Calculated properties

With PBEsol+DMFT at 600 K, we obtain for Rb₇Ni₂F₁₁ (I4/mmm) (double counting: following, kelvin: 600) a smaller of the magnetic-ion shares of the valence and conduction band edge states in DMFT, taken as 0 when no gap exists or a wide band sets it of 88 %.